Simulation summary

orthorhombic CdZn₂O₃ (space group Cmc2₁, No. 36); hybrid DFT (HSE06); calculated E_g 1.65 eV
Ruddlesden-Popper Sr₃Fe₂O₇, substitutional carbon impurity at the oxygen site (site 1 of 3), 1 in 28; DFT-PBEsol (remark: doubtful); spin polarization near the Fermi level -33.04 %
MgIn₂As₂, (101̄0) thin film, about 10 Å thick (on the ordered crystal's own axes), with Al for the outermost In; DFT-PBEsol (remark: doubtful); density of electronic states g(E) within roughly 0.2 eV on either side of the Fermi level 0.594 states/eV per atom
orthorhombic Mo₅RuPtAl (space group Pmm2, No. 25); hybrid DFT (HSE06); density of electronic states g(E) within roughly 0.4 eV on either side of the Fermi level 0.460 states/eV per atom